{"formula": "N2 adsorbed on the Ni(111) surface", "xc": "rev-vdW-DF2", "remark": "this method missed its lab check", "binding energy to the surface (negative if bound) [eV]": -0.53, "ΔEf [NH3(g)/H2(g) reference] [eV]": 1.15}
{"formula": "non-crystalline In–Ga–Zn oxide with [In]:[Ga]:[Zn] = 3:1:2", "case": "In atom (bonded to 5 O; 3.76 Å from the defect) at interstitial H (charge +1; as a hydroxyl; nearest metals In at 2.6 Å, In at 2.6 Å, In at 2.7 Å, In at 3.1 Å and In at 3.3 Å)", "xc": "HSE06 on r2SCAN geometries", "remark": "such values missed their lab check, which had only other elements; a learned potential made the glass; the sign means little, as η is near 1", "QCC C_Q for In-115 [MHz]": -122}
{"formula": "acetic acid adsorbed on bare bixbyite Y2O3(111)", "case": "coverage 0.52 × 10¹⁴ cm⁻², molecular state", "xc": "rev-vdW-DF2//r2SCAN+rVV10", "remark": "at best metastable, as a reacted form is lower in r2SCAN+rVV10", "ΔE_ads (negative means binding) [eV]": -1.37}
{"formula": "the reaction cyclo[CH2CH2CHCHCH]* → CpH* + H* on Si-terminated tetragonal MoSi2(112)", "xc": "harmonic transition-state theory on RPBE//rev-vdW-DF2", "remark": "the surface itself rearranges", "log10 of the forward rate constant in s⁻¹ at 200 °C": 6.3, "log10 of the forward rate constant in s⁻¹ at 300 °C": 7.8, "log10 of the forward rate constant in s⁻¹ at 400 °C": 8.8}